Calculated properties

[scalar-relativistic r2SCAN] isolated Si⁰–Tl⁰ atom pair, lowest of the calculated electronic states: highest occupied orbital energy (2 Å apart) = -4.48 eV, highest occupied orbital energy (2.2 Å apart) = -4.70 eV, highest occupied orbital energy (2.4 Å apart) = -4.83 eV
[scalar-relativistic r2SCAN] isolated H⁰–I⁰ atom pair, lowest of the calculated electronic states: highest occupied orbital energy (0.6 Å apart) = -7.91 eV, highest occupied orbital energy (0.7 Å apart) = -7.70 eV, highest occupied orbital energy (0.8 Å apart) = -7.53 eV, highest occupied orbital energy (0.9 Å apart) = -7.41 eV, highest occupied orbital energy (1 Å apart) = -7.33 eV, highest occupied orbital energy (1.1 Å apart) = -7.27 eV
[scalar-relativistic r2SCAN] an isolated pair of neutral B and Mg atoms, lowest electronic state found: highest occupied orbital energy (0.3 Å apart) = -5.88 eV, highest occupied orbital energy (0.35 Å apart) = -5.61 eV, highest occupied orbital energy (0.4 Å apart) = -5.58 eV, highest occupied orbital energy (0.45 Å apart) = -5.65 eV, highest occupied orbital energy (0.5 Å apart) = -5.56 eV, highest occupied orbital energy (0.6 Å apart) = -5.12 eV
[scalar-relativistic r2SCAN] an isolated pair of neutral B and Sn atoms, lowest electronic state found: highest occupied orbital energy (0.9 Å apart) = -6.55 eV, highest occupied orbital energy (1 Å apart) = -6.60 eV, highest occupied orbital energy (1.1 Å apart) = -6.53 eV, highest occupied orbital energy (1.2 Å apart) = -6.36 eV, highest occupied orbital energy (1.3 Å apart) = -6.13 eV, highest occupied orbital energy (1.4 Å apart) = -5.89 eV